Formula & Case & Theory & Remark & Result \\
\hline
amorphous InGaZnO4 (cooled at 3 K/ps) & O atom (neighbours Ga at 2.11 Å (which has 5 O), In at 2.16 Å (5 O), In at 2.18 Å (5 O), In at 2.20 Å (6 O); 3.09 Å from the defect) at an O vacancy (charge +2; the missing O was bonded to 1 Ga and 2 Zn; nearest metals Zn at 2.1 Å, Ga at 2.1 Å, Zn at 2.9 Å, In at 2.9 Å and Ga at 3.1 Å) & r²SCAN with half a core hole & such values missed their lab check; a learned potential made the glass; includes a lasting rearrangement of the glass & O K-edge onset energy relative to that of the same atom in the defect-free cell -0.70 eV; O K-edge absorption centroid shift relative to the same atom without the defect -0.04 eV \\
an N dangling bond (backed by two Si) near the interface of Si3N4 on the polar faces of Al0.25Ga0.75N & 2.7 Å into the amorphous Si3N4 from interface 1, the metal face, (0001), of Al0.25Ga0.75N against Si3N4, total charge +1, reaction: among the atoms of N-H + H on an anion, a step that breaks Al-H, N-H and N-H and forms H-H and N-H & r²SCAN & one path at one site in one model; not checked against measurements & initial-state energy relative to an isolated neutral dangling bond, gas-phase H$_{2}$ and a hole at the valence-band maximum of Al$_{0.25}$Ga$_{0.75}$N -3.50 eV; final-state energy E$_{FS}$ measured from the separated neutral dangling bond, gas-phase H$_{2}$ and hole at the top of the Al$_{0.25}$Ga$_{0.75}$N valence band -3.42 eV \\
HCO adsorbed on Ru(0001) precovered with 1.9 (MeCp) per nm² & 1.59 nm² cell & rev-vdW-DF2 & an adsorbed state may be short-lived & d$_{min}$(C–Ru), adsorbate C to surface Ru 1.98 Å; d$_{min}$(O–Ru), adsorbate O to surface Ru 2.15 Å; internal C-H bond length of the adsorbate 1.12 Å; internal C-O bond length of the adsorbate 1.28 Å \\
4H-SiC & Au interstitial (Au$_\text{i}$), 4H polytype, charge +2, spin 1/2, about Cs symmetry, nucleus: C with 4 Si at 1.88 to 1.89 Å, 2.86 Å from the atom with the most spin & PBEsol on HSE06 geometries & - & carbon-13 contact hyperfine coupling 9.55 MHz; dipolar part of the ¹³C hyperfine interaction, (A∥ − A$_{iso}$)/2 3.90 MHz; net spin within the atom's Voronoi cell 0.037 electrons \\
bare (0001) surface of θ-TaN ending in an Ta layer & ordered monolayer of the carboxylic acid C9H18O2 (R-COOH → RCOO* + ½ H2, R = octyl), 4.48 molecules per nm², 1 per cell & rev-vdW-DF2 & a carboxylate has bent over, and binds through its carbon too & number of gauche defects in the chains 0 per cell; ⟨N$_{bonds}$⟩ (molecule–surface) 9 per molecule; mean bond length between adsorbate O and surface Ta 2.29 Å; mean bond length between adsorbate C and surface Ta 2.49 Å \\
clean (111) surface of rhodium & surface Rh atom (bonded to 9 Rh, and to Cl and W of the adsorbate; 0.2 Å above the adsorbate-free surface's top heavy atom; one of 2 alike) beside intact adsorbed WCl5, coverage 1.01 per nm² & r²SCAN+rVV10 & includes a rearrangement of the slab; may be in another magnetic state; at best metastable, as a reacted form is lower & shortest Rh–Rh bond length 2.67 Å; largest bonded Rh–Rh distance 2.80 Å; surface–adsorbate Rh–Cl bond length 2.37 Å; surface–adsorbate Rh–W bond length 2.78 Å \\
vitreous Ga$_{2}$O$_{3}$ & reaction Ga-O + H2 → Ga-H + H-O of one molecule with one Ga-O bond, at one 1.79 Å bond picked for a low transition state, with the attacked Ga bonded to 4 O, and the leaving O to 2 Ga at an angle of 103° to the bond & PBE0-D3(BJ) on r²SCAN+rVV10 geometries & barely checked against measurements; a learned potential made the glass; other bonds change too; probably about 0.2 eV too low, to judge by coupled cluster on molecules; the search is unsure in glasses with a metal; reducing the cations instead may be far more favourable & E$_{act}$ with respect to the molecule's most favorable state next to the bond 0.24 eV \\
H interstitial near the SiO$_{2}$/GaN(1-100) interface & 2.9 Å into the amorphous SiO2 from interface 2, bonded to 1 O at charge +1, bonded to 2 Ga at charge -1 & r²SCAN & one site in one model; its depth differs with its charge; the same calculation in HSE06 missed its lab check & spacing of the (q/q−1) and (q+1/q) charge transition levels, U_eff = ε(q/q−1) − ε(q+1/q), at q = 0 -2.60 eV \\
GaN & vacancy–In defect pair (V$_\text{N}$–In$_\text{Ga}$), in its lowest form at each charge & DD-r²SCAN & not checked against measurements & lowest diagonal component of the elastic dipole tensor in its principal axes, for charge state +1 and a Fermi level at the valence band edge (positive if it swells the crystal) 3.3 eV; middle of the three eigenvalues of the elastic dipole P, charge state q = +1, Fermi level pinned at the VBM, P > 0 for expansion 6.7 eV; largest principal elastic dipole component, q = +1, Fermi level referenced to and set at the VBM (positive sign for lattice dilation) 7.9 eV \\
Sn substituting for Ir at the Σ5 (310)[001] symmetric tilt grain boundary in IrAl with the CsCl structure & one solute atom per 0.85 nm² & GGA-PBEsol & not checked against measurements & solute-induced change in the work of separation per solute atom in the Rice-Wang model, lowest-energy site on either fracture surface (negative = embrittling) -2.56 eV \\
H-occupied O vacancy in amorphous Sn-Zn oxide with Sn:Zn = 1:2 & mean over sites & HSE06 (relaxed in HSE06) & a learned potential made the glass; not checked against measurements & energy of reaction per H for incorporation of H from H$_{2}$ gas into the vacancy, q = 0 before and +1 after filling, E$_{F}$ at CBM (negative = exothermic) 0.01 eV; energy of reaction per H for incorporation of H from H$_{2}$ gas into the vacancy, q = +2 before and +1 after filling, E$_{F}$ at CBM (negative = exothermic) -0.77 eV \\
a shorted capacitor of polar (Pca21) ZrO2 (001) between Mo(110) electrodes & 8 cation planes thick, bcc Mo strained to fit the film, abrupt single-domain model, polarization counted from cubic fluorite, with 1/2 F added for each outermost cation at its top interface, at the top electrode & TASK on r²SCAN+rVV10 geometries & the same calculation in r2SCAN+rVV10 missed its lab check; includes any change in the interface's bonding & Δφ$_{Bn}$ on switching P from pointing toward the electrode to pointing away from it -0.08 eV \\
amorphous In-Zn oxide (In:Zn = 1:1) & O atom (bonded to 1 In and 2 Zn; 3.20 Å from the defect) at interstitial H (charge -1; as H on metal; nearest metals In at 1.8 Å, Zn at 2.6 Å, In at 3.1 Å, Zn at 3.1 Å and Zn at 3.1 Å) & r²SCAN & not checked against measurements; a learned potential made the glass; usually not the lowest form at this charge; without the cell's charged background, about 0.2 eV higher per unit of positive charge; with the core hole its sign may differ & O 1s binding energy shift in the initial-state approximation, relative to the O mean in the pristine film -0.72 eV; O 1s BE shift (initial state only, same atom, defective minus pristine) -0.07 eV \\
the reaction Hf(CH3)2Cp2* → Hf(CH2)(CH3)Cp2* + H* on Si-terminated HfSi(210) (axes b < c < a) & - & RPBE//rev-vdW-DF2 & this method puts whole depositions too far uphill & energy of reaction with all species adsorbed separately 0.45 eV \\
amorphous In-Ga-Zn-O (In:Ga:Zn = 1:4:1) & Ga atom (bonded to 4 O; 3.04 Å from the defect) at interstitial H (charge -1; as a hydroxyl; nearest metals Ga at 2.4 Å, Ga at 2.5 Å, Ga at 2.6 Å, Ga at 3.0 Å and In at 3.1 Å) & LAK on r²SCAN geometries & such values missed their lab check; a learned potential made the glass; metals trap two of the electrons, and in HSE06 such forms are almost never as stable as charge +1 & gallium-71 quadrupolar coupling C_Q -32.0 MHz \\
amorphous GaZnO_x (Ga/Zn = 1/2) & Zn atom (neighbours O at 1.91, 1.93, 2.03 and 2.04 Å; nearest metal Zn at 2.92 Å), defect-free, quenched sample 3 & LAK ΔSCF on r²SCAN geometries & not checked against measurements; a learned potential made the glass & Zn 2p core-level binding energy shift relative to the Zn average in the defect-free film 0.01 eV \\